rhombohedral InBAsBi (space group R3m), Se(Bi) defect, 25% Se
functional: DFT-r2SCAN
lattice parameter c: 20.21 Å
doped-site bond distance d_avg, averaged over the 3 nearest neighbours: 2.404 Å
per-atom volume change ΔV/V_0: 0.038 %